HSE06@PBE run on monoclinic NaOH (P21/m), neutral O vacancy, 24-atom cell finished: theoretical width of the largest electronic gap close to EF = 4.873 eV, theoretical energy of the lowest unoccupied state relative to the highest occupied state = 4.873 eV
MACE-MPA-0 (machine-learned potential) run on Cr2Ti2HfZrN6 (C2) finished: formation energy = -1.3 eV per atom